compound; symmetry; method; bulk elastic modulus [GPa]
SrCaAlTaO6; Pc; r2SCAN meta-GGA; 188
LiMg2AgAs2; I-42d; r2SCAN+rVV10; 59
Zr8B5AsN4; P63/mmc; DFT (PBEsol); 227
Pb2Sc5Zr2N6; P63/mmc; r2SCAN+rVV10; 127
Nd7ThRu8O24; Pm; r2SCAN meta-GGA; 203
CoThN; P42/mmc; r2SCAN meta-GGA; 164
NdZnAsO; R-3m; r2SCAN meta-GGA; 95
MoTeO6; C2/c; r2SCAN+U; 80
ZrOSe; R-3m; r2SCAN+rVV10; 52
RhTiCl7; Pnnn; r2SCAN+U; 14
Ba3V6O17(O2); P1; r2SCAN meta-GGA; 55
ordered Ni2Sn0.5Ge0.5; Pmn21; r2SCAN meta-GGA; 166
Ca12Y18ZnGe18; R-3m; r2SCAN meta-GGA; 60
Ca6Mg23; Fm-3m; r2SCAN meta-GGA; 33
Ca3Al2P4; C2/c; r2SCAN meta-GGA; 62
Ti3CO; P3112; r2SCAN meta-GGA; 187